Simulation summary

Formula  Symmetry  Case  Functional  Remark  Result  measured
diffusion of the pair of substitutional Si and a vacancy on Ni sites in bulk NiAl  -  -  PBEsol  the same calculation in r2SCAN missed its lab check; the defect's lowest form includes an antisite, and might come apart; a path might leave an antisite behind  activation barrier for migration 2.38 eV  -
a-GaZnO (Ga:Zn = 2:1)  -  O atom (neighbours Ga at 1.85 Å (which has 5 O), Ga at 1.94 Å (5 O), Ga at 1.97 Å (5 O)), quenched sample no. 2, free of defects, convolved with a 1 eV broadening function, energies calibrated on the observed peak of ZnO  r2SCAN with half a core hole  such values missed their lab check; a learned potential made the glass  oxygen K-edge XAS onset (0.25 Mb cross-section threshold) 532.55 eV; absorption-weighted mean photon energy ⟨E⟩ at the O K edge from 528 to 548 eV 539.37 eV; X-ray absorption peak energy E$_p$ (O K edge, 1st of 3 peaks) 534.6 eV; O K-edge XAS peak position (peak 2 of 3) 539.9 eV; O K-edge absorption peak energy (3rd of 3 peaks) 542.6 eV  -
Si on Hf's site near the interface of HfO2 on Si(001)  -  in a-HfO$_2$ at a distance of 3.1 Å from interface 1, where the upper Si(001) surface meets HfO$_2$, at a position bonded to 6 O  r2SCAN  one site in one model; shallow levels aren't counted  single stable charge state over the full range of E$_F$ in the Si gap 0.00 e  -
reaction of SiHCl$_2$I with HI to form SiHClI$_2$ and HCl in the gas phase  -  -  ωB97X-D3(BJ)  -  entropy of the singlet transition state relative to the separated reactants at 298 K and 1 bar -144.5 J/(mol K); ΔZPVE from the separated reactants to the singlet TS 1.0 kJ mol⁻¹  -
the reaction SiH3Cl* → SiH2Cl* + H* on Si-terminated C54-TiSi2(111) precovered with 15.4 F per nm²  -  1.36 nm² cell  harmonic transition-state theory on rev-vdW-DF2  this method missed its lab check on clean surfaces' barriers; the surface itself rearranges; the layer rearranges into a lower form than its reference; the layer has a lower arrangement that the search missed; the barrier may be too high, as the path starts above the reactants' lowest state; counts from the reactant's rearranged layer; the top may be too high, as its layer is in a higher form than the reactant's; may include a further rebuilding of the surface  log₁₀ of the forward rate constant k$_f$ (s⁻¹) at 200 °C -12.5; log₁₀ of the forward rate constant k$_f$ (s⁻¹) at 300 °C -8.5; log₁₀ of the forward rate constant k$_f$ (s⁻¹) at 400 °C -5.6  -
lone W adatom on Cu(100) with W substituting for one in four surface-layer atoms  -  -  PBEsol  a lower site may have been missed; the adatom is metastable, as it's lower once it enters or rearranges the surface; the adatom is partly embedded, or the surface buckles under it; the added element's arrangement is assumed  nearest-neighbour distance to W at the preferred adsorption site 2.26 Å; height above the topmost atom of the clean surface at the most stable adsorption site 1.37 Å; Bader charge q in the most favorable site 0.20 e; adatom local spin magnetic moment, magnitude, by Hirshfeld analysis at the energetically most favorable site 0.00 Bohr magnetons  -
fourth intermediate in the aqueous cleavage of the Si-N bond of Si(NH2)3-N(CH3)SiH3 (a cluster model of SiCN) by HF with H3O⁺  -  3 further explicit waters, etchant at 1 mol/L, its parts already together, associative path; at this point: adduct  B3LYP-D4/C-PCM  -  distance between the central Si and the leaving N 1.782 Å  -
Ti substituting for Co at the Σ9 (221)[1-10] symmetric tilt grain boundary in fluorite CoSi2  -  one solute atom per 1.27 nm²  RPBE  not checked against measurements; the fracture surfaces are metastable  solute-induced change in the work of separation per solute atom in the Rice-Wang model, lowest-energy site on either fracture surface (negative = embrittling) 0.64 eV  -
molybdenum grain-boundary diffusion along the CSL Σ5 (210)[001] symmetric tilt boundary in face-centred cubic iridium  -  -  r2SCAN  this method missed its lab check  diffusion activation energy along [001], including any defect formation 2.94 eV; diffusion activation energy along [1$\bar{2}$0], including any defect formation 3.30 eV; minimum activation energy over directions, referenced to bulk diffusion -1.70 eV; effective boundary activation energy with segregation, Q$_{gb}$ + E$_{seg}$, minus the bulk activation energy (lowest-Q direction) -1.79 eV  -
wurtzite AlN  P63mc  Y on Al's site next to Zr on Al's site, charge 0, spin 1/2, about Cs symmetry, nucleus: N with 2 Al at 1.82 Å, 1 Zr at 2.14 Å and 1 Y at 2.17 Å, 2.14 Å from the atom with the most spin  HSE06  -  principal component of A(¹⁴N) with the smallest absolute value 2.13 MHz; intermediate-magnitude principal value of the ¹⁴N hyperfine tensor -4.41 MHz; largest-magnitude principal component of the nitrogen-14 hyperfine interaction -4.97 MHz; core spin-polarisation contribution to the ¹⁴N Fermi contact term -0.89 MHz  -
bare Si(100)-p(2×2) with asymmetric dimers  -  reaction AlCl3 → AlCl2* + Cl* (dissociative adsorption), slab area 1.18 nm² per cell  transition-state theory on RPBE//r2SCAN+rVV10  r2SCAN+rVV10 missed its lab check on barriers; a lower path may exist; the saddle may be that of another motion  log10 surface reaction rate constant (s⁻¹, from the adsorbed state, 100 °C) 6.9; log10 surface reaction rate constant (s⁻¹, from the adsorbed state, 200 °C) 8.1; log10 surface reaction rate constant (s⁻¹, from the adsorbed state, 300 °C) 8.9; log10 surface reaction rate constant (s⁻¹, from the adsorbed state, 400 °C) 9.5  -
Q³ α-cristobalite SiO$_2$(101) surface (4.9 SiOH nm⁻²)  -  band of the O-H stretch of OH bonded to Hf (the 2nd highest in wavenumber of 3 such; one mode per cell) at the reacting site before the step Hf-O-H* + SiMe3(NMe2) → Hf-O-SiMe3* + HNMe2 (earlier: HfCl4 binds at O-H and loses Cl as HCl, then H2O replaces the grafted group's Cl with OH, releasing HCl (three times)), supercell cross-section 1.6 nm²  PBEsol  not checked against measurements; rough, from few k-points  sum of the two in-plane components of the infrared intensity per cell 140 km/mol  -
beta-gallium oxide  C2/m  Zn–Fe defect pair ($\mathrm{Zn_{Ga}}$–$\mathrm{Fe_{Ga}}$), charge -1, spin 5/2, on the Ga site with 4 O at a mean 1.84 Å and the Ga site with 6 O at a mean 2.00 Å, about C1 symmetry, nucleus: Zn with 4 O at 1.92 to 1.96 Å, part of the defect, 3.27 Å from the atom with the most spin  DD-PBE0 on HSE06 geometries  the isotropic part lacks core polarization  isotropic hyperfine coupling constant of ⁶⁷Zn 0.88 MHz; axial component (A∥ − A$_{iso}$)/2 of the ⁶⁷Zn hyperfine tensor 0.25 MHz  -
zinc-blende ZnS  -  Au-on-Zn substitution ($\mathrm{Au_{Zn}}$), most favourable atomic arrangement for each defect charge  DD-r2SCAN  not checked against measurements  (0/−1) thermodynamic transition level above the valence band edge 1.23 eV; pressure coefficient of ε(0/-1) − E$_V$ -1 meV/GPa; pressure coefficient of E$_C$ − ε(0/-1) 63 meV/GPa  ZnS (phase not stated): defect level above the valence band 1.2 eV (for Au, acceptor)
monoclinic hafnium oxide  P2$_1$/c  Y–In defect pair ($\mathrm{Y_{Hf}}$–$\mathrm{In_{Hf}}$), charge -1, spin 1/2, about C1 symmetry, nucleus: O with 2 Hf at 2.10 to 2.13 Å and 1 In at 2.50 Å, with the most spin  PBEsol on HSE06 geometries  this charge is never the stable one  isotropic part of the ¹⁷O hyperfine tensor -21.9 MHz; anisotropic ¹⁷O hyperfine coupling constant b (A∥ = a + 2b) -84.6 MHz; e²qQ/h for ¹⁷O -9.51 MHz; ∫(ρ↑ − ρ↓) dV over the atom's Voronoi cell 0.567 electrons  -
gaseous SbOCl3  -  name: trichlorooxoantimony  G0W0@ωB97X-D3(BJ)//ωB97X-D3(BJ)  not checked against measurements  E$_B$ of occupied level 8 (numbered from the HOMO, degenerate levels grouped) 26.2 eV; E$_B$ of occupied level 9 (numbered from the HOMO, degenerate levels grouped) 27.0 eV; E$_B$ of occupied level 10 (numbered from the HOMO, degenerate levels grouped) 28.8 eV  -
amorphous In-Ga oxide (In:Ga = 1:2)  -  Ga atom (bonded to 5 O; 3.73 Å from the defect) at an O vacancy (charge +2; the missing O was bonded to 2 In and 1 Ga; nearest metals In at 1.6 Å, Ga at 2.6 Å, In at 2.6 Å, Ga at 3.1 Å and Ga at 3.6 Å)  LAK on r2SCAN geometries  such values missed their lab check; a learned potential made the glass; includes a lasting rearrangement of the glass  C_Q (e²qQ/h) of ⁷¹Ga -9.5 MHz  -
amorphous In-Ga-Zn oxide (In:Ga:Zn = 1:4:1)  -  O atom (neighbours Ga at 1.86 Å (which has 4 O), In at 2.05 Å (5 O), In at 2.16 Å (5 O)), defect-free, quenched sample 7  r2SCAN  not checked against measurements; a learned potential made the glass  O 1s XPS binding energy shift (initial-state approximation) referenced to the mean of all O sites in the defect-free film 0.17 eV  -
a-GaZnO (Ga:Zn = 5:1)  -  Ga atom (bonded to 5 O; 3.03 Å from the defect) at interstitial H (charge -1; as H on metal; nearest metals Ga at 1.5 Å, Zn at 2.0 Å, Ga at 3.0 Å, Ga at 3.3 Å and Ga at 3.3 Å)  LAK on r2SCAN geometries  such values missed their lab check; a learned potential made the glass; usually not the lowest form at this charge; includes a lasting rearrangement of the glass  C_Q (e²qQ/h) of ⁷¹Ga 7.4 MHz  -
Ru  P63/mmc  in tension along [2-1-13], other stresses relaxed  r2SCAN  past the first instability in r2SCAN  shortest Ru–Ru bond length at peak stress among bonds present in the unstrained crystal 2.61 Å; d$_{max}$(Ru–Ru) at peak stress over the neighbour pairs of the undeformed lattice 2.93 Å  -
reaction Ni(CH2CHCH2)* → Ni* + CH2CHCH2* on Si-terminated NiSi2(111) precovered with 15.6 Ni per nm²  -  cell cross-section 1.15 nm^2  r2SCAN+rVV10//rev-vdW-DF2  this method puts whole depositions too far uphill  reaction energy with each species adsorbed separately 0.58 eV  -
a-InGaO (In:Ga = 1:1)  -  O atom (bonded to 2 In and 2 Ga; 3.42 Å from the defect) at interstitial H (charge +1; as a hydroxyl; nearest metals In at 2.4 Å, Ga at 2.4 Å, Ga at 2.5 Å, In at 2.6 Å and In at 3.8 Å)  r2SCAN  not checked against measurements; a learned potential made the glass; without the cell's charged background, about 0.2 eV higher per unit of positive charge; with the core hole its sign may differ  O 1s XPS binding energy shift (initial-state approximation) referenced to the mean of all O sites in the defect-free film 0.21 eV; initial-state oxygen 1s core-electron binding energy minus that of the same atom without the defect 0.03 eV  -
a bilayer of GaSe-type Ga2SSe (Se-Ga-Ga-S from the bottom) on HfS2 in AbC BccB stacking  -  sites lettered from the bottom, anions in capitals, strained to a common lattice  r2SCAN+rVV10  not checked against measurements  energy of the top of the valence band measured from the vacuum level on the upper side, at 0.21 of the distance from Γ to K -6.320 eV; share of the VBM partial charge density in layer 1 from the bottom 9 %; share of the VBM partial charge density in layer 2 from the bottom 91 %; E$_{CBM}$(M) − E$_{vac}$ (top side) -5.284 eV; contribution of layer 1 from the bottom to the conduction band minimum 99 %; contribution of layer 2 from the bottom to the conduction band minimum 1 %  -
InGaZnO4  -  recoiling O atom, layered, Ga/Zn-ordered structure, axes b < a < c, bonded to 1 Ga and 3 In, 182-atom cell at 0 K, kicked along [-0.05 1 0.05], 39° from pointing at a bonded neighbour, on a line that passes 0.5 Å from the O atom 3.3 Å ahead, one trajectory after a recoil of 15.7 eV  r2SCAN molecular dynamics  -  final displacement of the primary knock-on atom 4.3 Å  -
WCl_ad on the Si termination of tetragonal WSi$_2$(112) already bearing I adatoms at an areal density of 4.8 nm⁻²  -  cell cross-section 1.24 nm^2  rev-vdW-DF2  -  nearest surface Si distance from adsorbate W 2.51 Å; shortest W-W bond length at the adsorbate/surface interface 3.18 Å; d(W–Cl) in the adsorbate 2.32 Å  -
bare SrO-terminated tetragonal SrTiO$_3$(001)  -  1.21 nm^2 surface supercell  HSE06//r2SCAN+rVV10  -  valence-band maximum (VBM) of the upper half-slab on the absolute vacuum scale -4.77 eV; vacuum-referenced CBM projected on the upper half of the slab -1.25 eV  -
bixbyite-phase In$_2$O$_3$(111) after hydroxylation, with 3.4 OH/nm² in bridging positions  -  surface In atom (bonded to 5 O, and to N of the adsorbate; 1.3 Å below the adsorbate-free surface's top heavy atom; one of 2 alike) beside the adsorbed product of the step OH* + NH3 → NH2* + H2O, areal coverage of 0.56 per square nanometer  r2SCAN ΔSCF on r2SCAN+rVV10 geometries  the product may have lower forms  XPS chemical shift of In 3d5/2 from the substrate component 0.14 eV; initial-state contribution to the In 3d5/2 core-level shift relative to the substrate peak 0.05 eV; In 3d5/2 core-level shift from the substrate line (final-state part only) 0.09 eV  -
IrSi  Pnma  interstitial Cu  optB86b-vdW on r2SCAN geometries  not checked against measurements  heat of solution of Cu from bulk copper 1.53 eV  -
Nb$_4$N$_3$  I4/mmm  Au impurity, Δμ$_i$ ≤ 0 and vacancy E$_f$ ≥ 0 as the only bounds on the rich limits, no limits from other compounds  optB86b-vdW on r2SCAN geometries  the same calculation in r2SCAN missed its lab check; this route is in doubt  equilibrium activation energy Q for diffusion via Nb vacancies in the Nb-rich limit, measured from its lowest-energy site 5.10 eV; N-rich equilibrium activation enthalpy of diffusion via V_Nb, with its most stable site as the zero of energy 3.09 eV  -
Ga interstitial in a-LaAlO$_3$  -  charge state +1, E$_F$ at midgap, averaged over the lowest-energy site of each cell  PBEsol on r2SCAN geometries  not checked against measurements; a learned potential made the glass  heat of solution relative to bulk Ga 0.47 eV; solution energy relative to a free Ga atom -2.59 eV  -
P21/c HfO$_2$ with 6.25% of the cations replaced by La and 6.25% by Nb  -  film constrained in plane to the (001) net of the polar phase, biaxially strained by 0%, own lowest-energy orientation, alloy modeled by one Hf$_{28}$La$_2$Nb$_2$O$_{64}$ SQS  r2SCAN+rVV10  -  average Bader charge of La 2.13 e  -
surface reaction CF$_3$C(O)CC(CF$_3$)O* → CF$_2$C(O)CC(CF$_3$)O* + F* over η2-CuAl(001) (Al/Cu termination, b < c < a setting)  -  -  RPBE//rev-vdW-DF2  not checked against measurements  reaction energy with each species adsorbed separately -1.73 eV  -